Task: estimate the SG4 result for Ga4As2PBi (P-42m).
Answer: Voigt–Reuss–Hill shear modulus 33.42 GPa, VRH-averaged elastic modulus E 85.24 GPa, highest Γ-point phonon frequency of the simulation cell 312.7 1/cm, mixing energy relative to Ga4As3Bi and Ga4P3Bi in the P-43m structure 2.637 meV per atom, ν_H 0.275 and longitudinal wave velocity of the polycrystalline aggregate 4.306 km s⁻¹

Q: What does PBEsol give for Ba2MgAs2 (Cmc2_1)?
A: The Voigt–Reuss–Hill shear modulus is 22.41 GPa, the VRH-averaged elastic modulus E is 56.11 GPa, the ν_H is 0.252, the longitudinal wave velocity of the polycrystalline aggregate is 3.782 km s⁻¹ and the transverse sound velocity v_t of the polycrystalline aggregate is 2.178 km s⁻¹.

Q: What does MACE-MPA-0 (machine-learned potential) give for HgZn2STeSe (Cm)?
A: The Voigt–Reuss–Hill shear modulus is 15.71 GPa, the VRH-averaged elastic modulus E is 41.92 GPa, the highest Γ-point phonon frequency of the simulation cell is 272.2 1/cm, the mixing energy relative to HgZn2SSe2 and HgZn2STe2 in the P3m1 structure is 5.191 meV per atom, the ν_H is 0.334 and the longitudinal wave velocity of the polycrystalline aggregate is 3.258 km s⁻¹.

Task: estimate the MACE-MPA-0 (machine-learned potential) result for RbLi2SbBr6 (R-3).
Answer: Voigt–Reuss–Hill shear modulus 7.05 GPa, VRH-averaged elastic modulus E 18.24 GPa, elastic stiffness constant C11 25.97 GPa, elastic stiffness constant C12 9.04 GPa, elastic stiffness constant C13 8.27 GPa and elastic stiffness constant C33 29.09 GPa

Q: What does SevenNet-0 (machine-learned potential) give for MnFe3PtNi3 (P4mm)?
A: The Voigt–Reuss–Hill shear modulus is 58.94 GPa, the VRH-averaged elastic modulus E is 157.9 GPa, the elastic stiffness constant C11 is 244.0 GPa, the elastic stiffness constant C12 is 90.53 GPa, the elastic stiffness constant C13 is 144.1 GPa and the elastic stiffness constant C33 is 237.3 GPa.

Q: What does MACE-MPA-0 (machine-learned potential) give for Mn2CoZn (P4mm)?
A: The Voigt–Reuss–Hill shear modulus is 60.31 GPa, the VRH-averaged elastic modulus E is 151.8 GPa, the elastic stiffness constant C11 is 133.1 GPa, the elastic stiffness constant C12 is 89.10 GPa, the elastic stiffness constant C13 is 90.15 GPa and the elastic stiffness constant C33 is 136.2 GPa.

Task: estimate the PET-OMat-S+D3(BJ) (machine-learned potential) result for Rb5CuSb2 (R-3m).
Answer: Voigt–Reuss–Hill shear modulus 6.74 GPa, VRH-averaged elastic modulus E 17.62 GPa, elastic stiffness constant C11 30.04 GPa, elastic stiffness constant C12 12.94 GPa, elastic stiffness constant C13 3.55 GPa and elastic stiffness constant C33 37.26 GPa

Task: estimate the PET-OMat-S (machine-learned potential) result for ZrV2Ga4 (I4/mmm).
Answer: Voigt–Reuss–Hill shear modulus 84.06 GPa, VRH-averaged elastic modulus E 205.3 GPa, elastic stiffness constant C11 223.1 GPa, elastic stiffness constant C12 105.5 GPa, elastic stiffness constant C13 51.08 GPa and elastic stiffness constant C33 244.2 GPa